{"compound": "near-interfacial O atom occupying one C site in a stack of SiO2 on the polar planes of 4H-SiC", "system": "3.6 Å into the 4H-SiC from interface 2, the C face, (000-1), of 4H-SiC against SiO2, at a site bonded to 4 Si", "method": "r2SCAN", "remark": "one site in one model; shallow levels aren't counted", "favoured charge state with the Fermi energy at the 4H-SiC VBM [e]": 2, "stable charge state at the CBM of 4H-SiC [e]": 0.00}